With Meep, on r2SCAN with the gap of HSE06, we obtain for MoBiSbO6 [C2, No. 5] an extinction ratio of the wire-grid polarizer at 248 nm of 14.8 dB and a transmittance of the wire-grid polarizer at 248 nm of 56 %. With Meep, on r2SCAN+rVV10, we obtain for Hf2Sb3Te [Pnnm] an extinction ratio of the wire-grid polarizer at 248 nm of 31.6 dB and a transmittance of the wire-grid polarizer at 248 nm of 51 %. With Meep, on r2SCAN+U with the gap of HSE06, we obtain for In2NiGeO6 [P21/c, No. 14] an extinction ratio of the wire-grid polarizer at 248 nm of 6.7 dB and a transmittance of the wire-grid polarizer at 248 nm of 78 %. Calculations on FeSb2O6 [P42/mnm, No. 136] with Meep, on r2SCAN yield an extinction ratio of the wire-grid polarizer at 248 nm of 12.3 dB and a transmittance of the wire-grid polarizer at 248 nm of 62 %.